Simulation summary

LAK on r2SCAN geometries gives an O atom (bonded to 1 Ga and 2 Zn; 3.23 Å from the defect) at an O vacancy (charge +2; the missing O was bonded to 1 In, 1 Ga and 1 Zn; nearest metals Ga at 1.8 Å, Zn at 1.8 Å, In at 2.2 Å, Zn at 2.8 Å and Zn at 3.3 Å) in amorphous InGaZnO4 with a low mass density of 5.53 g cm⁻³ (remark: such values missed their lab check; a learned potential made the glass) an electric quadrupole coupling constant C_Q of the O-17 nucleus of 4.14 MHz.
LAK on r2SCAN geometries predicts that an O atom (bonded to 2 In, 1 Ga and 1 Zn; 2.70 Å from the defect) at interstitial H (charge -1; as H on metal; nearest metals In at 2.0 Å, In at 2.0 Å, In at 2.3 Å, Zn at 3.0 Å and Zn at 3.0 Å) in amorphous In-Ga-Zn oxide (In:Ga:Zn = 4:2:3) (remark: such values missed their lab check; a learned potential made the glass; usually not the lowest form at this charge; includes a lasting rearrangement of the glass) has an electric quadrupole coupling constant C_Q of the O-17 nucleus of -1.89 MHz.